Simulation summary

VNb3C4 (Pm-3m) was studied in DFT-PBEsol, where its density of states within about 0.2 eV of the Fermi energy equals 0.446 states/eV per atom, its Voigt–Reuss–Hill shear modulus equals 222.8 GPa, its VRH-averaged elastic modulus E equals 541.8 GPa, its single-crystal elastic constant C11 equals 722.5 GPa, its single-crystal elastic constant C12 equals 115.6 GPa and its single-crystal elastic constant C44 equals 180.8 GPa.
Within DFT-PBEsol, NbMnSi2 (P21) (+0.8% [010] uniaxial strain) is found to have a density of states within about 0.2 eV of the Fermi energy of 0.676 states/eV per atom, a spin polarization P close to the Fermi level of 0.75 %, a highest spin magnetic moment among all atomic sites of 1.073 Bohr magnetons, an E(ε) − E(0) of 0.784 meV/atom and a σ_uniaxial (tensile > 0) of 2.225 GPa.
ZnCu2Ni (P4/mmm) was studied in DFT-PBE, where its density of states within about 0.2 eV of the Fermi energy equals 0.278 states/eV per atom and its mean carrier speed at the Fermi energy equals 6.363 10⁵ m/s.
VN (P-62m) was studied in DFT-r2SCAN, where its density of states within about 0.2 eV of the Fermi energy equals 0.252 states/eV per atom.
Within DFT-PBEsol, ordered Ta1.5Nb1.5Pb (R32) is found to have a density of states within about 0.2 eV of the Fermi energy of 1.141 states/eV per atom.
Within DFT-PBE, RuVO3 (R32) is found to have a density of states within about 0.2 eV of the Fermi energy of 0.516 states/eV per atom, a spin polarization P close to the Fermi level of 78.25 % and a highest spin magnetic moment among all atomic sites of 1.057 Bohr magnetons.
Within DFT-r2SCAN, NiPdSi2 (Pmc21) (-2.4% [100] uniaxial strain) is found to have a density of states within about 0.2 eV of the Fermi energy of 0.276 states/eV per atom and a σ_uniaxial (tensile > 0) of -1.892 GPa.
Within vdW-DF-cx, Ca2O (R-3m) is found to have a density of states within about 0.2 eV of the Fermi energy of 0.410 states/eV per atom and a mean carrier speed at the Fermi energy of 2.324 10⁵ m/s.
Within DFT-PBE, ordered Sn0.5Ge0.5 (Fmmm) (under +3.6% shear between [100] and [010]) is found to have a density of states within about 0.2 eV of the Fermi energy of 0.413 states/eV per atom, a mean carrier speed at the Fermi energy of 8.596 10⁵ m/s, an E(ε) − E(0) of 2.989 meV/atom and a shear component of the stress tensor of 0.962 GPa.
AgCu2Sb (F-43m) was studied in DFT (LDA), where its density of states within about 0.2 eV of the Fermi energy equals 0.334 states/eV per atom and its mean carrier speed at the Fermi energy equals 6.325 10⁵ m/s.
FeCo3PdNi3 (P-4m2) (+1.2% uniaxial strain along [001]) was studied in DFT (LDA), where its density of states within about 0.2 eV of the Fermi energy equals 1.164 states/eV per atom, its spin polarization P close to the Fermi level equals -65.34 % and its highest spin magnetic moment among all atomic sites equals 2.516 Bohr magnetons.
CuSrSb (P63/mmc) was studied in PBEsol+D3(BJ), where its density of states within about 0.2 eV of the Fermi energy equals 0.082 states/eV per atom.
PdAg2ZnAl4 (Amm2) (-1.6% biaxial strain in the (010) plane) was studied in DFT-PBEsol, where its density of states within about 0.2 eV of the Fermi energy equals 0.222 states/eV per atom and its mean in-plane normal stress in the tension-positive convention equals -1.266 GPa.
NbTaC2 (P4/mmm) was studied in DFT (LDA), where its density of states within about 0.2 eV of the Fermi energy equals 0.343 states/eV per atom and its mean carrier speed at the Fermi energy equals 8.436 10⁵ m/s.
Within DFT-r2SCAN, cubic MoC (Fm-3m) (on the lattice of NbC) is found to have a density of states within about 0.2 eV of the Fermi energy of 0.695 states/eV per atom, a mean carrier speed at the Fermi energy of 5.501 10⁵ m/s and a highest spin magnetic moment among all atomic sites of 0.000 Bohr magnetons.
layered LiTiO2 (R-3m) was studied in DFT-r2SCAN, where its density of states within about 0.2 eV of the Fermi energy equals 0.401 states/eV per atom and its mean carrier speed at the Fermi energy equals 3.808 10⁵ m/s.